Calculated properties

Q: What does DFT-PBEsol give for AlGaAs2 (space group P-4m2) (-1.6% biaxial strain in the (001) plane)?
A: The E(ε) − E(0) is 4.318 meV atom⁻¹ and the average in-plane normal stress (+ tensile, − compressive) is -1.879 GPa.

Q: What does DFT-PBEsol give for In2GaAlO6 (space group P-6m2) (+1% biaxial strain in the (0001) plane, other dimensions held)?
A: The E(ε) − E(0) is 3.107 meV atom⁻¹ and the average in-plane normal stress (+ tensile, − compressive) is 4.048 GPa.

Task: estimate the SevenNet-l3i5 (machine-learned potential) result for Sr2AlTaO6 (space group P4/mmm) ((001)-plane biaxial strain: +1%).
Answer: E(ε) − E(0) 2.644 meV atom⁻¹ and average in-plane normal stress (+ tensile, − compressive) 3.379 GPa

Task: estimate the LAK result for W7Nb (space group P-4m2) (under uniaxial strain of +1.6% in the [100] direction).
Answer: E(ε) − E(0) 5.982 meV atom⁻¹ and uniaxial normal stress (compression negative) 7.310 GPa

Q: What does DFT-PBE give for γ-Fe2SiO4 (space group Fd-3m) (-3% biaxial strain in the (001) plane) (remark: doubtful)?
A: The E(ε) − E(0) is 19.75 meV atom⁻¹.

Q: What does PET-OMAD-S (machine-learned potential) give for Al5In3P2As2Sb4 (space group Cm) (+1.6% biaxial strain in the (010) plane, other dimensions held)?
A: The E(ε) − E(0) is 5.524 meV atom⁻¹ and the average in-plane normal stress (+ tensile, − compressive) is 2.008 GPa.

Q: What does PET-MAD-S 1.6 (machine-learned potential) give for Pt2ZnCoO4 (space group P2/m) (under biaxial strain of -3% in the (100) plane, other dimensions fixed)?
A: The E(ε) − E(0) is 38.28 meV atom⁻¹ and the average in-plane normal stress (+ tensile, − compressive) is -20.67 GPa.

Task: estimate the MACE-MPA-0 (machine-learned potential) result for Fe2CoPd (space group P4/mmm) (uniaxial ε_[100] = +1.6%, ε_⊥ = 0).
Answer: E(ε) − E(0) 2.294 meV atom⁻¹ and uniaxial normal stress (compression negative) 3.502 GPa

Task: estimate the PET-OMAD-S+D3(BJ) (machine-learned potential) result for Sb2SeTe2 (space group C2/m) ((001)-plane biaxial strain: +1%).
Answer: E(ε) − E(0) 0.696 meV atom⁻¹ and average in-plane normal stress (+ tensile, − compressive) 0.389 GPa

Task: estimate the AM05 result for Ti2NbVS8 (space group Pmmm) (applied [010]–[100] shear of +4.5%) (remark: doubtful).
Answer: E(ε) − E(0) 6.296 meV atom⁻¹ and tangential stress 2.360 GPa

Q: What does rigid-ion Morse (force field) give for Sn2GeSiO8 (space group Pmmm) ((100)-plane biaxial strain: +2%)?
A: The E(ε) − E(0) is 10.97 meV atom⁻¹ and the average in-plane normal stress (+ tensile, − compressive) is 8.083 GPa.

Q: What does Stillinger-Weber (force field) give for a nanosheet of MoS2 (-2.4% equibiaxial in-plane strain)?
A: The E(ε) − E(0) is 14.54 meV atom⁻¹ and the mean in-plane 2D stress (positive = tensile) is -3.672 N/m.

Task: estimate the PET-OMAD-S+D3(BJ) (machine-learned potential) result for HfSnS4 (space group P-3m1) (under uniaxial strain of -0.8% in the [11-20] direction).
Answer: E(ε) − E(0) 0.511 meV atom⁻¹ and uniaxial normal stress (compression negative) -1.007 GPa

Q: What does MACE-MPA-0 (machine-learned potential) give for rock-salt BaSe (space group Fm-3m) (+2.4% biaxial strain in the (001) plane)?
A: The E(ε) − E(0) is 11.49 meV atom⁻¹ and the average in-plane normal stress (+ tensile, − compressive) is 1.929 GPa.

Q: What does DFT (LDA) give for InGa2AsSb2 (space group I-4m2) (+0.5% uniaxial strain along [100])?
A: The E(ε) − E(0) is 0.154 meV atom⁻¹ and the uniaxial normal stress (compression negative) is 0.376 GPa.

Task: estimate the MACE-MPA-0 (machine-learned potential) result for Au4MnO4 (space group I-42m) (+1.5% uniaxial strain along [001], other dimensions held).
Answer: E(ε) − E(0) 0.896 meV atom⁻¹ and uniaxial normal stress (compression negative) 1.221 GPa